First-principles data

## scandium bismuth sulfide (ScBiS3) (space group R3c, #161)
DFT-PBEsol results
mean electron effective mass: 0.70 electron masses

## rhombohedral barium bismuth oxide (space group R-3, #148), -0.8% uniaxial strain along [0001]
DFT (r2SCAN) results
lowest optical phonon at the zone centre (negative if imaginary): 17.29 cm⁻¹

## Cs3RbNi2O4 (space group Amm2)
PET-OMat-S (machine-learned potential) results
shear modulus (Hill average): 8.91 GPa
Young's modulus (Hill average): 23.73 GPa
highest zone-centre vibration of the computed cell: 761.5 cm⁻¹
energy of mixing from Cs2NiO2 and Rb2NiO2 in the I4/mmm structure: 5.636 meV/atom
Poisson's ratio (Hill average): 0.332
longitudinal speed of sound in a polycrystal: 2.906 km/s

## ordered Sc2Zr0.5Ti0.5In3 (space group I4/mmm, #139)
DFT (r2SCAN) results
remark: doubtful: two programs disagree under PBEsol
net magnetic moment: 0.28 μB per atom

## Cs2PuBr5Cl (space group Cm, #8)
PBEsol+U results
remark: doubtful: it includes the strain energy of another functional's geometry
energy of mixing from Cs2PuCl6 and Cs2PuBr6 in the P-3m1 structure: 1.712 meV/atom

## wurtzite aluminium nitride (space group P63mc, #186), -0.75% biaxial strain in the (11-20) plane
HSE06+BSE results
refractive index at 589 nm with excitons: 2.204
expt.: unstrained AlN (P63mc): refractive index 2.15 (at 413.3 nm)

## VCr3Se3S3 (space group P1)
DFT (LDA) results
remark: not the ground state
largest spin moment on one atom: 2.758 μB

## yttrium iridium silver carbide (Y2IrAgC) (space group P4/mmm, #123)
hybrid DFT (HSE06) results
density of states within about 0.2 eV of the Fermi level: 0.277 states/eV per atom
shear modulus (Hill average): 65.47 GPa
Young's modulus (Hill average): 166.7 GPa
elastic constant C11: 215.0 GPa
elastic constant C12: 35.02 GPa
elastic constant C13: 55.71 GPa

## NbCu2 (space group P6/mmm), on the lattice of NbAu2
DFT-PBEsol results
density of states within about 0.2 eV of the Fermi level: 0.417 states/eV per atom
mean Fermi velocity: 3.921 10⁵ m/s
Drude plasma energy (mean over directions): 3.903 eV
Drude plasma energy (in the basal plane): 2.084 eV
Drude plasma energy (along c): 6.083 eV
resistivity times mean free path, ρλ (mean over directions): 19.78 10⁻¹⁶ Ω m²

## CdZn3S3Te (space group P3m1), -1.5% uniaxial strain along [1-100]
PET-MAD-S 1.6 (machine-learned potential) results
energy relative to the unstrained cell: 1.080 meV/atom
uniaxial stress, positive in tension: -0.999 GPa

## anticotunnite dilithium oxide, +1.6% uniaxial strain along [100]
hybrid DFT (HSE06) results
computed band gap: 7.51 eV
expt.: unstrained Li2O (Fm-3m): band gap 8.0 eV (single crystal)

## tungsten gallium carbide (W2GaC) (space group P63/mmc, #194)
DFT-PBEsol results
elastic constant C33: 340.8 GPa
elastic constant C44: 145.2 GPa
Poisson's ratio (Hill average): 0.305
longitudinal speed of sound in a polycrystal: 5.027 km/s
transverse speed of sound in a polycrystal: 2.663 km/s
elastic Debye temperature: 376.0 K